Simulation summary

Y6BSe5 (C2/m, No. 12)
functional: r2SCAN meta-GGA
real relative permittivity (n² − k²) at 633 nm: 1.9
imaginary relative permittivity (2nk) at 633 nm: 5.6